Calculated properties

C<sub>26</sub>H<sub>24</sub>Br<sub>2</sub>CoN<sub>4</sub>O<sub>8</sub> (space group P-1, No. 2) by r²SCAN+rVV10 shifted to the HSE06 gap -> threshold energy for direct absorption of 1 per micrometer 3.45 eV, theoretical absorption onset relative to the band gap 0.02 eV, threshold energy for direct absorption of 10 per micrometer 5.66 eV, direct contribution to the absorption coefficient at 589 nm 0.00 per μm, maximum theoretical PV efficiency for a 0.5-micrometer-thick absorber (direct absorption only) 1.3 %
Al<sub>2</sub>O<sub>3</sub> (space group P-31c, No. 163) by r²SCAN shifted to the HSE06 gap -> threshold energy for direct absorption of 1 per micrometer 7.84 eV, theoretical absorption onset relative to the band gap 0.10 eV, threshold energy for direct absorption of 10 per micrometer 8.40 eV, direct contribution to the absorption coefficient at 589 nm 0.00 per μm, maximum theoretical PV efficiency for a 0.5-micrometer-thick absorber (direct absorption only) 0.0 %